the aqueous-phase substitution reaction [Cu(H2O)4]⁺ + C2H3N → [Cu(C2H3N)(H2O)3]⁺ + H2O (ligand, in any protonation state: acetonitrile) was studied in r2SCAN-D4/SMD//B3LYP-D4 with no outer waters (remark: the same calculation in ωB97M-V/SMD missed its lab check; the method's mean absolute error on like measurements is 8.8 log units), where its base-10 logarithm of the binding constant K at 25 °C equals 8.3.
Within PBE0-D3(BJ)/SMD//B3LYP-D4 with no outer waters, the binding of C3H2O4²⁻ to [Sc(H2O)7]³⁺ in water to give [Sc(C3H2O4)(H2O)4]⁺ and 3 H2O (ligand, in any protonation state: malonate) (remark: the same calculation in ωB97M-V/SMD missed its lab check; the method's mean absolute error on like measurements is 8.8 log units) is found to have a base-10 logarithm of the binding constant K at 25 °C of 24.0.
[Pb(H2O)6]²⁺ + C3H3N2⁻ = [Pb(C3H4N2)(OH)(H2O)2]⁺ + 3 H2O (aqueous) (ligand, in any protonation state: pyrazole) was studied in LC-ωPBE-D3(BJ)/SMD//B3LYP-D4 with no outer waters (remark: the same calculation in ωB97M-V/SMD missed its lab check; the method's mean absolute error on like measurements is 8.8 log units), where its base-10 logarithm of the binding constant K at 25 °C equals 18.3.
the ligand substitution [Zn(CH2N5)(H2O)5]⁺ + CH2N5⁻ → [Zn(CH2N5)2(H2O)4] + H2O in aqueous solution (ligand, in any protonation state: 5-aminotetrazolate) was studied in ωB97M-V/SMD//B3LYP-D4 with 12 explicit outer waters (remark: this method missed its lab check; the method's mean absolute error on like measurements is 1.8 log units), where its base-10 logarithm of the binding constant K at 25 °C equals 3.0 and its standard Gibbs free energy change for the reaction at 25 °C equals -16.9 kJ/mol.
Within ωB97M-V/SMD//B3LYP-D4 with 12 explicit outer waters plus a DLPNO-CCSD(T) correction found without them, [Cd(H2O)7]²⁺ + C2H2N3⁻ = [Cd(C2H2N3)(H2O)5]⁺ + 2 H2O (aqueous) (ligand, in any protonation state: 1,2,4-triazole) (remark: the same calculation in ωB97M-V/SMD missed its lab check; the method's mean absolute error on like measurements is 2.3 log units) is found to have a base-10 logarithm of the binding constant K at 25 °C of 6.7.
Within PBE0-D3(BJ)/SMD//B3LYP-D4 with 12 explicit outer waters, the ligand substitution [In(NO3)2(H2O)4]⁺ + NO3⁻ → [In(NO3)3(H2O)3] + H2O in aqueous solution (ligand, in any protonation state: nitrate) (remark: the same calculation in ωB97M-V/SMD missed its lab check; the method's mean absolute error on like measurements is 2.2 log units; a species may have a lower form) is found to have a base-10 logarithm of the binding constant K at 25 °C of -1.1.
the formation of [Fe(C3H2O4)2(H2O)2]⁻ from [Fe(C3H2O4)(H2O)4]⁺ and C3H2O4²⁻ in aqueous solution with release of 2 H2O (ligand, in any protonation state: malonate) was studied in PBE0-D3(BJ)/SMD//B3LYP-D4 with no outer waters (remark: the same calculation in ωB97M-V/SMD missed its lab check; the method's mean absolute error on like measurements is 8.8 log units), where its base-10 logarithm of the binding constant K at 25 °C equals 19.6.
Within LC-ωPBE-D3(BJ)/SMD//B3LYP-D4 with no outer waters, the aqueous equilibrium [Pb(H2O)6]²⁺ + C4H4O6²⁻ ⇌ [Pb(C4H4O6)(H2O)] + 5 H2O (ligand, in any protonation state: L-tartrate) (remark: the same calculation in ωB97M-V/SMD missed its lab check; the method's mean absolute error on like measurements is 8.8 log units) is found to have a base-10 logarithm of the binding constant K at 25 °C of 13.7.
the solution-phase binding step F⁻ + [AlF4(H2O)2]⁻ ⇄ [AlF5(H2O)]²⁻ + H2O (solvent: water) was studied in ωB97M-V/SMD//B3LYP-D4 with 12 explicit outer waters (remark: this method missed its lab check; the method's mean absolute error on like measurements is 1.8 log units), where its base-10 logarithm of the binding constant K at 25 °C equals -2.4 and its standard Gibbs free energy change for the reaction at 25 °C equals 13.7 kJ/mol.
the complexation reaction [Pb(HO2)(H2O2)(OH)(H2O)] + HO2⁻ → [Pb(HO2)3(H2O)]⁻ + H2O in water (ligand, in any protonation state: peroxide) was studied in PBE0-D3(BJ)/SMD//B3LYP-D4 with 12 explicit outer waters (remark: the same calculation in ωB97M-V/SMD missed its lab check; the method's mean absolute error on like measurements is 2.2 log units), where its base-10 logarithm of the binding constant K at 25 °C equals 1.5.
Within ωB97M-V/SMD//B3LYP-D4 with 12 explicit outer waters, the aqueous equilibrium [Ce(H2O)8]³⁺ + C3H2O4²⁻ ⇌ [Ce(C3H2O4)(H2O)8]⁺ (ligand, in any protonation state: malonate) (remark: this method missed its lab check; the method's mean absolute error on like measurements is 1.8 log units) is found to have a base-10 logarithm of the binding constant K at 25 °C of 4.1 and a standard Gibbs free energy change for the reaction at 25 °C of -23.6 kJ/mol.
the aqueous equilibrium [Sc(H2O)7]³⁺ + NH3 ⇌ [Sc(NH3)(H2O)7]³⁺ was studied in ωB97M-V/SMD//B3LYP-D4 with 12 explicit outer waters (remark: this method missed its lab check; the method's mean absolute error on like measurements is 1.8 log units), where its base-10 logarithm of the binding constant K at 25 °C equals 2.2 and its standard Gibbs free energy change for the reaction at 25 °C equals -12.6 kJ/mol.
Within PBE0-D3(BJ)/SMD//B3LYP-D4 with no outer waters, the reaction of [Pt(H2O)4]²⁺ with C2H8N2 in water to give [Pt(C2H8N2)(H2O)2]²⁺ and 2 H2O (ligand, in any protonation state: ethylenediamine) (remark: the same calculation in ωB97M-V/SMD missed its lab check; the method's mean absolute error on like measurements is 8.8 log units) is found to have a base-10 logarithm of the binding constant K at 25 °C of 38.2.
Within DLPNO-CCSD(T)/CBS//B3LYP-D4 plus ωB97M-V/SMD solvation with no outer waters, the reaction [Ru(H2O)6]²⁺ + NO3⁻ ⇌ [Ru(NO3)(H2O)5]⁺ + H2O in aqueous solution (ligand, in any protonation state: nitrate) (remark: the same calculation in ωB97M-V/SMD missed its lab check; the method's mean absolute error on like measurements is 9.5 log units) is found to have a base-10 logarithm of the binding constant K at 25 °C of 5.5.
Within r2SCAN-D4/SMD//B3LYP-D4 with 12 explicit outer waters, the aqueous-phase conversion of [MnF5(H2O)]²⁻ to [MnF6]³⁻ by uptake of F⁻ and loss of H2O (remark: the same calculation in ωB97M-V/SMD missed its lab check; the method's mean absolute error on like measurements is 1.9 log units) is found to have a base-10 logarithm of the binding constant K at 25 °C of -5.3.
Within LC-ωPBE-D3(BJ)/SMD//B3LYP-D4 with no outer waters, the reaction [Pb(H2O)6]²⁺ + C6H4N3⁻ ⇌ [Pb(C6H4N3)(H2O)5]⁺ + H2O in aqueous solution (ligand, in any protonation state: benzotriazole) (remark: the same calculation in ωB97M-V/SMD missed its lab check; the method's mean absolute error on like measurements is 8.8 log units) is found to have a base-10 logarithm of the binding constant K at 25 °C of 6.0.
Within ωB97M-V/C-PCM//B3LYP-D4 with no outer waters, the complex formation step C3H4N2 + [Fe(H2O)6]³⁺ ⇌ [Fe(C3H4N2)(H2O)5]³⁺ + H2O in aqueous medium (ligand, in any protonation state: imidazole) (remark: the same calculation in ωB97M-V/SMD missed its lab check) is found to have a base-10 logarithm of the binding constant K at 25 °C of 9.6.
Within r2SCAN-D4/SMD//B3LYP-D4 with 12 explicit outer waters, the aqueous equilibrium [Cd(HO2)2(H2O)5] + HO2⁻ ⇌ [Cd(HO2)3(H2O)2]⁻ + 3 H2O (ligand, in any protonation state: peroxide) (remark: the same calculation in ωB97M-V/SMD missed its lab check; the method's mean absolute error on like measurements is 1.9 log units) is found to have a base-10 logarithm of the binding constant K at 25 °C of -3.8.
the displacement of one H2O from aqueous [Au(H2O)4]³⁺ by SO4²⁻ to form [Au(SO4)(H2O)3]⁺ (ligand, in any protonation state: sulfate) was studied in ωB97M-V/SMD//B3LYP-D4 with 12 explicit outer waters (remark: this method missed its lab check; the method's mean absolute error on like measurements is 1.8 log units), where its base-10 logarithm of the binding constant K at 25 °C equals 8.0 and its standard Gibbs free energy change for the reaction at 25 °C equals -45.9 kJ/mol.
the aqueous equilibrium [Au(H2O)2]⁺ + C3H2O4²⁻ ⇌ [Au(C3H3O4)(OH)]⁻ + H2O (ligand, in any protonation state: malonate) was studied in ωB97M-V/SMD//B3LYP-D4 with 12 explicit outer waters (remark: this method missed its lab check; the method's mean absolute error on like measurements is 1.8 log units), where its base-10 logarithm of the binding constant K at 25 °C equals 1.2 and its standard Gibbs free energy change for the reaction at 25 °C equals -6.8 kJ/mol.
[Hg(H2O)6]²⁺ + C5H7O2⁻ = [Hg(C5H7O2)(H2O)]⁺ + 5 H2O (aqueous) (ligand, in any protonation state: acetylacetonate) was studied in ωB97M-V/C-PCM//B3LYP-D4 with no outer waters (remark: the same calculation in ωB97M-V/SMD missed its lab check), where its base-10 logarithm of the binding constant K at 25 °C equals 20.0.
the aqueous equilibrium [Ni(H2O)6]²⁺ + HO2⁻ ⇌ [Ni(HO2)(H2O)5]⁺ + H2O (ligand, in any protonation state: peroxide) was studied in ωB97M-V/SMD//B3LYP-D4 with no outer waters (remark: this method missed its lab check; the method's mean absolute error on like measurements is 8.1 log units), where its base-10 logarithm of the binding constant K at 25 °C equals 11.0 and its standard Gibbs free energy change for the reaction at 25 °C equals -62.8 kJ/mol.
the aqueous equilibrium [CrCl2(H2O)4]⁺ + Cl⁻ ⇌ [CrCl3(H2O)3] + H2O was studied in r2SCAN-D4/SMD//B3LYP-D4 with 12 explicit outer waters (remark: the same calculation in ωB97M-V/SMD missed its lab check; the method's mean absolute error on like measurements is 1.9 log units), where its base-10 logarithm of the binding constant K at 25 °C equals -3.3.
Within ωB97M-V/SMD//B3LYP-D4 with 12 explicit outer waters plus a DLPNO-CCSD(T) correction found without them, the aqueous-phase substitution reaction [Cu(H2O)4]⁺ + C3H4N2 → [Cu(C3H4N2)(H2O)3]⁺ + H2O (ligand, in any protonation state: pyrazole) (remark: the same calculation in ωB97M-V/SMD missed its lab check; the method's mean absolute error on like measurements is 2.3 log units) is found to have a base-10 logarithm of the binding constant K at 25 °C of 8.5.